Simulation summary

crystal, symmetry, case, functional, remark, result
Si dangling bond with three N back-bonds and added NH₂ near the Si₃N₄ interface on the polar faces of GaN, -, "1.0 Å deep in a-Si₃N₄ on N-face GaN (0001̄), interface 2", HISS, one site in one model; shallow levels aren't counted; a lower structure may be missing; the carrier is trapped on other atoms nearby, energetically favoured charge state with EF at the top of the GaN valence band 1 e; most stable defect charge when the Fermi energy is at the bottom of the GaN conduction band 0.00 e
AlN, -, "Si_Al–Zr_Al pair, charge-state-specific ground-state geometry", DD-r2SCAN, the pair may not be bound; not checked against measurements, (+2/+1) level relative to the valence band maximum 4.42 eV; pressure coefficient of ε(+2/+1) − EV 5 meV/GPa; pressure coefficient of the depth of the (+2/+1) charge transition level below the conduction band edge 39 meV/GPa
hydroxyl-terminated monoclinic HfO₂(1̄11) with 2.3 terminal and 2.3 bridged OH per nm², -, "band of the Al-O stretch of OH bonded to Al and Hf (mixed with the bend of OH bonded to Al and Hf; one mode per cell) at the reacting site after the step O-H* + AlMe3 → O-AlMe2* + CH4, lateral cell size 1.3 nm²", rev-vdW-DF2, not checked against measurements; the product may have lower forms, IIR per cell (E ⊥ surface) 19 km/mol
Nb₄N₃, I4/mmm, point defect Cdᵢ, RPBE on r2SCAN geometries, not checked against measurements, solution energy of Cd relative to bulk Cd 7.01 eV
GaN, -, "point defect Feᵢ, within the relaxation time approximation at 300 K, 1 × 10^20 defects per cm^3, each with charge +1 and 3 unpaired electrons, no scattering by free carriers", PBEsol (partly with r2SCAN force constants) + T-matrix and Boltzmann transport, the same calculation in r2SCAN missed its lab check on dopants that give free carriers; the defect's scattering is probably a little low; leaves out scattering by the defect's spin or reorientation, cut-off frequency below which phonon modes account for 50% of the lattice heat conduction 1.8 THz; Λph at 50% cumulative κph 770 nm
amorphous Ga-Zn oxide (Ga:Zn = 1:1), -, "Zn atom (bonded to 3 O and 1 H; to 4 O without the defect; 1.77 Å from the defect) at an O vacancy holding two H (charge 0; as two H on metals; the missing O was bonded to 1 Ga and 2 Zn; nearest metals Ga at 1.8 Å, Zn at 2.0 Å, Zn at 2.1 Å, Zn at 2.8 Å and Zn at 3.7 Å)", r2SCAN, such values missed their lab check; a learned potential made the glass, electric quadrupole interaction constant C_Q(⁶⁷Zn) -19.4 MHz; quadrupole asymmetry parameter η 0.49
Ga on Hf's site near the interface of amorphous HfO2 on amorphous InGaZnO4, -, "1.7 Å into the amorphous HfO2 from interface 2, at a site bonded to 6 O, Fermi level at the VBM of amorphous InGaZnO4, against α-Ga and hcp Hf", HISS, one site in one model; a hybrid's energy for a metal is a doubtful reference; not checked against measurements, formation energy of the defect with charge q = +1 4.71 eV; formation energy of the defect with charge q = 0 7.47 eV; formation energy of the defect with charge q = -1 9.44 eV
reaction Ni(tmeda)Cl2* → NiCl2* + tmeda* on Ni/Si-terminated NiSi(111) precovered with 3.9 I per nm², -, "1.54 nm² cell, tmeda: tetramethylethylenediamine", harmonic transition-state theory on rev-vdW-DF2, "this method missed its lab check on clean surfaces' barriers; the path may rise further; only an estimate, as no saddle converged; may be too fast, as any rise to the separated fragments isn't counted", log₁₀ of the forward rate constant kf (s⁻¹) at 200 °C 8.5; log₁₀ of the forward rate constant kf (s⁻¹) at 300 °C 9.1; log₁₀ of the forward rate constant kf (s⁻¹) at 400 °C 9.5
the aqueous cleavage of the Ga-O bond of Ga(OH)2(H2O)-OSi(OH)3 (a cluster model of a silicate of Ga) by H2O2 (keeping its O-O bond), -, "3 further explicit waters, etchant at 1 mol/L, a path on which the metal first binds the new group", ωB97M-V/C-PCM//B3LYP-D4, "this method missed its lab check; includes the metal's uptake of water; the metal may hold too few waters; forms with a further bridge, which can be much lower, were left out", "ΔG of the reactant complex vs. separated reactants (25 °C) -7.8 kJ mol⁻¹; Gibbs free energy of the first transition state (Ga-O bond formation) relative to the separated reactants at 25 °C 2.6 kJ mol⁻¹; Gibbs energy change at 25 °C from the separated reactants to the first intermediate (bond uncleaved, metal bearing a new group other than water) -4.3 kJ mol⁻¹; ΔG(TS2, 2 H transfers) vs. separated reactants at 25 °C 13.9 kJ mol⁻¹; second-intermediate free energy referenced to the free reactants (bond not yet broken, entering group other than water bonded to the metal, 25 °C) -4.5 kJ mol⁻¹; free energy of the third transition state (2 hydrogen transfers) relative to the isolated reactants at 25 °C 26.4 kJ mol⁻¹"
ZrF₄(1̄11) in the β phase, -, "ligand transfer F* + SnCl4 → Cl* + SnFCl3, which hands Cl to a top Zr atom (originally bonded to 6 F), lateral cell area of 1.80 nm²", r2SCAN+rVV10, the saddle may be that of another motion, ZPVE correction to the activation barrier from the adsorbed state 0.01 eV; change in zero-point energy from the separated reactants to the transition state 0.03 eV
uncoated MgO(100) substrate, -, "ordered monolayer of the amine C8H19N (R-NH2 → RNH2*, R = octyl), molecules packed at 3.79 per nm², 1 to a cell", optB88-vdW on rev-vdW-DF2 geometries, this kind of calculation missed its lab check; such changes were mostly too negative, "ΔWF upon coating (vacuum-level offset, band bending not included) -1.38 eV"
alpha-quartz SiO₂, -, "Zr_Si–Zr_Si pair, spin-polarized, total moment 0 μB at charge state 0 and 1 μB at charge state -1, not the lowest-energy structure but a metastable one at charge state -1", HSE06, the same atoms are lower as another defect; the pair isn't bound at some charges; such energies were too low in their lab check, vertical absorption energy for exciting an electron from the defect at charge -1 to the conduction band 1.70 eV; classical (Franck-Condon) emission energy for radiative hole capture at charge -1 6.13 eV